HSE06 run on intermetallic VWCr₂ (space group P4/mmm), Nb-on-W substitution, 1/8 substitution finished: substitution energy E_sub = 0.4 eV
r2SCAN+rVV10 run on scheelite-type barium molybdate, W-on-Mo substitution, 1/4 substitution (remark: doubtful: it includes the strain energy of another functional's geometry) finished: substitution energy E_sub = -0.3 eV
r2SCAN run on CrPd2Au (space group P4/mmm), Cu substituting for Au, 1 in 8 finished: substitution energy E_sub = 0.2 eV
rev-vdW-DF2 run on Ba2BiSbO6 (space group C2/m), Ge substituting for Bi, 1 in 4 (remark: doubtful: it includes the strain energy of another functional's geometry) finished: substitution energy E_sub = 0.4 eV